{"compound": "O added to a threefold-coordinated C atom (bonded to three Si) near the interface of SiO₂ with the polar surfaces of 4H-SiC", "system": "in the 4H-SiC, 0.9 Å away from interface 2 with SiO₂, C face (0001̄)", "method": "hybrid DFT (HSE06)", "remark": "one site in one model; shallow levels aren't counted; a lower structure may be missing; the passivant also bonds to other atoms", "equilibrium charge state for E_F = E_VBM of 4H-SiC [e]": 1, "stable defect charge in the n-type limit (E_F = E_CBM) of 4H-SiC [e]": -1}